First-principles data

[PBEsol ΔSCF on r2SCAN+rVV10 geometries] bare Mo(110), Cl atom (in Cl4W; bonded to W, and to 2 Mo of the surface) of the adsorbed product of the step WCl5 → WCl4* + Cl*, coverage 0.89 per nm² (remark: not checked against measurements; the product may have lower forms): Cl 2p3/2 binding energy shift relative to Cl bonded to H in gas-phase HCl (work function of the adsorbate-free surface added) = -3.37 eV
[r²SCAN] beryllium selenide [#216], slip by 1/2[11̄0] on the (111) plane, glide set (remark: not checked against measurements): unstable stacking fault energy γ_usf with in-plane relaxation also allowed = 982 mJ/m², position of the unstable stacking fault as a fraction of the slip vector (normal and lateral relaxation) = 0.75
[ωB97M-V/SMD//B3LYP-D4 with 12 explicit outer waters] [Sr(H₂O)₉]²⁺(aq) + Cl⁻(aq) ⇌ [SrCl(H₂O)₇]⁺(aq) + 2 H₂O (remark: this method missed its lab check; the method's mean absolute error on like measurements is 1.8 log units): decadic logarithm of the complexation constant at 25 °C = -1.6, ΔG°_rxn(25 °C) = 9.0 kJ/mol
[rev-vdW-DF2//r2SCAN+rVV10] bare buckled-dimer Si(100), p(2×2) cell, following chlorine adsorption to 6.8 × 10¹⁴ cm⁻², removal of one surface atom as SiCl2(g), simulation cell with a 1.18 nm² cross-section parallel to the surface (remark: not checked against measurements; an upper bound): minimum removal energy over the sites sampled, any ligands coming from the surface = 4.84 eV
[GGA-PBEsol] wurtzite AlN with La on 8.33% of the cation sites, stress-free, one quasi-random Al44La4N48 cell, uniform polarization reversal through the layered hexagonal structure (remark: the same calculation in r2SCAN+rVV10 missed its lab check; real films switch at far lower fields): intrinsic coercive field from the maximum slope of the switching path, forward = 27.8 MV/cm, Ec,int from the path's maximum slope, backward direction = 27.4 MV/cm
[GGA-PBEsol] wurtzite ZnO with 25% Ca on the cation sublattice, (0001) layer biaxially strained by -1%, one Zn₃₆Ca₁₂O₄₈ quasirandom cell, no configurational averaging (remark: not checked against measurements): kt² = 13.7 %
[r2SCAN+rVV10//rev-vdW-DF2] AlH₂(CH₃O) adspecies on the Al termination of Al₃Ta(110) (remark: the same calculation in rev-vdW-DF2 missed its lab check): adsorption energy, with more negative values meaning stronger binding = -2.78 eV, E_f (vs. Al(s), CH₄(g), H₂O(g), H₂(g)) = -1.29 eV
[r²SCAN] ruthenium monosilicide [#221], B interstitial (Bᵢ): ΔV_rel, 216-site supercell = 12.4 Å³, shortest defect–Si distance = 1.86 Å, Bader charge of the B defect atom = -1.60 e
[ωB97M-V//r2SCAN+rVV10] YCp3 adsorbed on α-cristobalite SiO2(101) with 4.9 single silanols per nm², intact molecule, surface coverage 0.61 nm^-2 (remark: the same calculation in r2SCAN+rVV10 missed its lab check): Ead (negative values indicate attraction to the surface) = -1.53 eV
[transition-state theory on RPBE//r2SCAN+rVV10] GaAs(110), with one OH on each top Ga and one H on each top As, etch step *Ga + *OH + HF(g) + HF(g) → *Ga-F + HF(g) + H2O(g) (HF turning OH into H2O, with a second HF as the proton's relay), simulation cell with a 1.35 nm² cross-section parallel to the surface (remark: not checked against measurements; the products lie above the transition state; the surface is metastable, as it has a lower form): log10 of the kinetic constant in s⁻¹ for the adsorbed molecule passing over the barrier at 25 °C = 5.3, log10 of the kinetic constant in s⁻¹ for the adsorbed molecule passing over the barrier at 250 °C = 8.0, log10 of the kinetic constant in s⁻¹ for the adsorbed molecule passing over the barrier at 600 °C = 9.4
[rev-vdW-DF2] reaction Al(EtCp)Cl* → AlCl* + (EtCp)* on Al/Ni-terminated NiAl(110) (remark: this method puts whole depositions too far uphill): reaction energy with each species adsorbed separately = 0.27 eV
[RPBE//rev-vdW-DF2] AlCl₂I on the Al/Sc-terminated (111) surface of Al₃Sc (remark: the same calculation in rev-vdW-DF2 missed its lab check on binding energies; some starts fell apart, so it may be short-lived): harmonic Gibbs free energy of adsorption at 10 Pa and 200 °C = 0.10 eV, harmonic Gibbs free energy of adsorption at 10 Pa and 300 °C = 0.35 eV, harmonic Gibbs free energy of adsorption at 10 Pa and 400 °C = 0.61 eV
[ωB97X-D3(BJ)] gaseous GaMe2Ph⁺, doublet, cation of: dimethyl(phenyl)gallium: max Hirshfeld ρ_spin on one CH₃ ligand = 0.07, Hirshfeld spin population on the phenyl ligand = 0.85
[rev-vdW-DF2] TiSi₂(111) (Strukturbericht C54, Si termination) with Mo on one top-plane Si site, axis convention a < b < c (remark: this method missed its lab check on pure metals; the clean surface is partly reconstructed): reaction energy ΔE for host + Mo(s) → Mo-substituted host + Si(s) = 1.81 eV, solute segregation energy (zero at the corresponding site 4.4 Å deep, negative where this site is more stable) = 0.17 eV
[DD-PBE0 on r2SCAN geometries] single Zn interstitial in borosilicate glass containing four B per 15 Si atoms, Fermi level at the middle of the band gap (remark: not checked against measurements; the glass is a bond-switching model; no lower charge was tried): stable charge state q = 0.00 e
[rev-vdW-DF2] a 4-atom In cluster on graphene, unreacted with the surface (remark: the same calculation in r2SCAN+rVV10 missed its lab check): energy of the heaped or upright form less the flat-lying form = 0.44 eV